First-principles data

According to MACE-MPA-0 (machine-learned potential), GeBiSbS$_4$ (I$\bar{4}$m2) has a lowest zone-center optical phonon frequency (negative if imaginary) of -165.0 cm-1. According to rSCAN, Li$_2$PbNAs (P4/mmm) (remark: doubtful) has a lowest zone-center optical phonon frequency (negative if imaginary) of -28.12 cm-1. According to PET-MAD-S 1.6+D3(BJ) (machine-learned potential), In$_4$Ga$_4$SSe$_7$ (Pm) has a lowest zone-center optical phonon frequency (negative if imaginary) of 19.28 cm-1. At the PET-OMAD-S (machine-learned potential) level, Zr$_2$Ni (I4/mcm) (at 4 GPa) shows a lowest zone-center optical phonon frequency (negative if imaginary) of 105.6 cm-1. According to PET-MAD-S 1.6 (machine-learned potential), Zn3PAs (Cmme) has a lowest zone-center optical phonon frequency (negative if imaginary) of -45.61 cm-1. According to PBEsol, lead zirconate titanate 50/50 (Pb$_2$ZrTiO$_6$) (P4/mmm) has a lowest zone-center optical phonon frequency (negative if imaginary) of -209.2 cm-1. According to PBEsol, AgSn (P63/mmc) has a lowest zone-center optical phonon frequency (negative if imaginary) of 84.14 cm-1. According to PBE, zirconium(IV) silicate (ZrSiO$_4$) (I4$_1$/amd) has a lowest zone-center optical phonon frequency (negative if imaginary) of 137.6 cm-1, an average ε$_∞$ of 4.161, a static refractive index n(0) averaged over directions of 2.040 and a Δn (n$_e$ − n$_o$) of 0.059. As measured, ZrSiO4 (I41/amd) has an electronic permittivity of 3.84 (zircon, at optical frequencies, approximate), a refractive index of 1.94 (zircon, single crystal, at 589 nm) and a size of the birefringence of 0.062 (zircon, at 589 nm, mean value, natural mineral). At the MACE-MPA-0 (machine-learned potential) level, CaNi2Se4 (Fd-3m) shows a lowest zone-center optical phonon frequency (negative if imaginary) of 40.34 cm-1. According to PET-OMAD-S+D3(BJ) (machine-learned potential), InAl$_3$As$_2$N$_2$ (C2) has a lowest zone-center optical phonon frequency (negative if imaginary) of 98.02 cm-1. According to PBE, Sc$_2$InN$_3$ (P$\bar{3}$m1) (+2.4% equibiaxial strain in (0001), other strain components zero) has a lowest zone-center optical phonon frequency (negative if imaginary) of 100.8 cm-1. At the SevenNet-0 (machine-learned potential) level, BaPbSn$_2$O$_6$ (P4/mmm) shows a lowest zone-center optical phonon frequency (negative if imaginary) of -87.40 cm-1. According to LDA, L12 Ni$_3$Ge has a lowest zone-center optical phonon frequency (negative if imaginary) of 178.1 cm-1. According to MACE-MPA-0+D3(BJ) (machine-learned potential), Al2YLuO6 (Imm2) (using the LaYAl2O6 cell parameters) has a lowest zone-center optical phonon frequency (negative if imaginary) of 40.91 cm-1. According to PET-OMAD-S (machine-learned potential), In$_2$BSb$_3$ (I$\bar{4}$m2) has a lowest zone-center optical phonon frequency (negative if imaginary) of 36.86 cm-1. At the PET-OMat-S (machine-learned potential) level, aluminium nitride (AlN) (+2.4% equibiaxial strain in (11$\bar{2}$0), other strain components zero) shows a lowest zone-center optical phonon frequency (negative if imaginary) of 235.2 cm-1. At the PET-MAD-S 1.6 (machine-learned potential) level, CaBPF$_{10}$ (P$\bar{6}$2m) shows a lowest zone-center optical phonon frequency (negative if imaginary) of -53.60 cm-1. According to vdW-DF-cx, Cu$_2$CN$_2$ (I4/mmm) (-1.5% isotropic strain within the (100) plane) has a lowest zone-center optical phonon frequency (negative if imaginary) of 61.48 cm-1. At the PBEsol level, BaCdAsF (P4/nmm) (+3% [001] uniaxial strain) shows a lowest zone-center optical phonon frequency (negative if imaginary) of 55.52 cm-1. At the GFN1-xTB (tight binding) level, Ga$_3$AlPAs$_3$ (Pm) shows a lowest zone-center optical phonon frequency (negative if imaginary) of 59.70 cm-1. At the SevenNet-l3i5 (machine-learned potential) level, PbFCl-type SrFCl shows a lowest zone-center optical phonon frequency (negative if imaginary) of 100.6 cm-1. According to LDA, MoSeTe (P$\bar{6}$m2) (+3.6% equibiaxial strain in (0001), other strain components zero) has a lowest zone-center optical phonon frequency (negative if imaginary) of 26.34 cm-1. According to PBEsol, Nb$_2$TiRe (P2/m) (-2.4% isotropic strain within the (001) plane) has a lowest zone-center optical phonon frequency (negative if imaginary) of 151.5 cm-1. At the PET-MAD-S 1.6 (machine-learned potential) level, Ge5SiN8 (F-43m) shows a lowest zone-center optical phonon frequency (negative if imaginary) of 153.0 cm-1.